First-principles data

## Mg1 O6 Sc2 V1 (P1), neutral vacant O site (Va_{O}) (site 1 of 6), supercell size: 30 atoms
r2SCAN results
net spin magnetisation per cell: 5 μ_B
largest single-site spin moment (m_max): 1.545 μ_B